Computed values

Compound  Symmetry  System  Theory  Result
LiAgBa2Te2F2  P-4m2  -  PBEsol  volume 23.8 Å³ per atom
SnCs2F6  Fm-3m  -  PBEsol  mean electron mass 0.70 electron masses
U4B3C5  Pmm2  -  r²SCAN  lattice constant a 3.233 Å; lattice constant b 3.645 Å; lattice constant c 11.80 Å; density 12.47 g/cm³; mean distance to the nearest neighbour 1.813 Å; shortest distance from C to its first shell of neighbours 1.480 Å
Ag2MgSiTe4  I-42m  uniaxial [110] strain of -0.5%  HSE06  calculated band gap 1.42 eV